DFT results

We ran r2SCAN+rVV10 on Pm-3m ScPt3(111) on P3221 SiO2(10-10) (remark: this method failed a lab check: work of separation) and found that its separation work is 2.13 J m⁻².